DFT results

Mo2S3Te [Pmc21], sheet, 3 layers
functional: HSE06
computed band gap: 0.0 eV

Ag7Sn [Immm, orthorhombic]
functional: PBEsol
lattice constant a: 5.808 Å
lattice constant b: 5.818 Å
lattice constant c: 8.206 Å
density: 10.47 g/cm³
mean distance to the nearest neighbour: 2.904 Å
mean distance from Sn to its 12 nearest neighbours: 2.905 Å

IrNi2Pd3 [Amm2]
functional: optB88-vdW
magnetic moment: 0.5 μB/atom

Ti4TaAl5 (110) surface [P4/mmm, tetragonal], t_film = 7.9 Å
functional: MACE-MPA-0 (machine-learned potential)
surface energy: 1.7 J/m2

HfPd2Cu (100) surface [I4/mmm, tetragonal], t_film = 7.9 Å
functional: r2SCAN+SOC
density of states within about 0.2 eV of the Fermi level: 0.820 states/eV per atom

CdSn7O8 [P4mm, tetragonal], antimony substitutional on tin (site 1 of 7), sublattice concentration 1/14
functional: BEEF-vdW
density of states within about 0.4 eV of the Fermi level: 0.136 states/eV per atom

MnBiO4 [Cmmm], (010) surface, 6.7 Å film
functional: PBEsol
density of states within about 0.2 eV of the Fermi level: 0.420 states/eV per atom
spin polarisation near the Fermi level: 48.62 %
largest spin moment on one atom: 2.295 μB

W2NiP3 (100) surface [C2/m, monoclinic], t_film = 18.2 Å
functional: rev-vdW-DF2
work function: 4.8 eV

Sn2Ge3SiN8 [Imm2], neutral Sn vacancy, 28-atom cell
functional: r2SCAN
mean outward shift of the defect site's first shell of neighbours: 0.043 Å
largest shift of a host atom: 0.135 Å

Hf2Rh2In [P4/mbm], (100) surface, 11.3 Å film
functional: HSE06
computed band gap: 0.0 eV

Sr2TeH2 [I4/mmm]
functional: PBEsol
elastic Debye temperature: 268.6 K

Pd2NiTe4 (110) surface [C2/m, monoclinic], t_film = 7.6 Å
functional: r2SCAN
mean distance to the nearest neighbour: 2.574 Å
distance between the film's outermost nuclei: 6.293 Å
shortest distance between two atoms: 2.510 Å

NaBa3RuO6 [R-3c], Y substituting for Ba, 1 in 12
functional: PBEsol
remark: not the ground state
net spin moment of the cell: 11 μB
largest spin moment on one atom: 1.500 μB

orthorhombic MgSiN2, selenium substitutional on silicon, sublattice concentration 1/8
functional: HSE06
lattice constant a: 5.484 Å
lattice constant b: 6.456 Å
lattice constant c: 4.920 Å
mean distance from the doped site to its 4 nearest neighbours: 1.986 Å
change in volume per atom: 3.014 %

Y2GaSi2 [Immm], (100) surface, 4.0 Å film
functional: HISS
density of states within about 0.2 eV of the Fermi level: 0.484 states/eV per atom

MnIr2Al4, film, in (0001) orientation,, about 13 Å thick, orientation given in the ordered crystal's axes, with indium in place of the outermost aluminum
functional: HSE06
magnetic moment: 0.5 μB/atom

ZrRh3Ge2 [P63/mmc], neutral Rh vacancy (11-fold site), 36-atom cell
functional: HSE06
density of states within about 0.4 eV of the Fermi level: 0.326 states/eV per atom

V3Ir (110) surface [Fm-3m, cubic], t_film = 6.3 Å
functional: HSE06
work function: 4.8 eV

Si2GeSn [P2/m, monoclinic]
functional: r2SCAN-L
computed band gap: 0.0 eV

Sc4TiAl3 [P4/mmm, tetragonal], lutetium substitutional on scandium, sublattice concentration 1/16
functional: r2SCAN
substitution energy: 0.2 eV

ScRhPtSn [I-4m2, tetragonal], iron substitutional on rhodium, sublattice concentration 1/8
functional: HSE06
substitution energy: 2.9 eV

HfIn2 [I41/amd], (001) surface, 20.1 Å film
functional: r2SCAN+SOC
work function: 3.9 eV

Y2NiF8 [C2/m], (110) surface, 11.0 Å film
functional: LDA
magnetic moment: 0.2 μB/atom

CsCl-type PdIn, bismuth substitutional on palladium, sublattice concentration 1/16
functional: PBEsol
substitution energy: 2.9 eV

Ba2Sr2Cu [P4/mmm], neutral Cu vacancy, 30-atom cell
functional: r2SCAN
density of states within about 0.4 eV of the Fermi level: 1.124 states/eV per atom

MgCd3HgTe5 (010) surface [Cm, monoclinic], t_film = 4.6 Å
functional: WC
remark: doubtful: it includes the strain energy of another functional's geometry
surface energy: 0.3 J/m2

Zr5Ge4 [P63/mcm], Mo substituting for Zr (8-fold site), 1 in 20
functional: PBEsol
density of states within about 0.4 eV of the Fermi level: 0.428 states/eV per atom

Hf4Ti2CN5 [P1], neutral C-on-N antisite (site 3 of 5), 24-atom cell
functional: r2SCAN
density of states within about 0.4 eV of the Fermi level: 0.292 states/eV per atom

Pd5Te [C2/m]
functional: PBEsol
formation energy: -0.2 eV/atom

ScInAl6N8 [C2/m, monoclinic], neutral nitrogen self-interstitial, 32-atom supercell
functional: r2SCAN
largest shift of a host atom: 0.650 Å

Ca3NiAl3Si2 [P-62m], (10-10) surface, 17.7 Å film
functional: BLYP
remark: doubtful: it includes the strain energy of another functional's geometry
surface energy: 0.8 J/m2

Ta2TiC3 [P-3m1]
functional: LDA
density of states within about 0.4 eV of the Fermi level: 0.311 states/eV per atom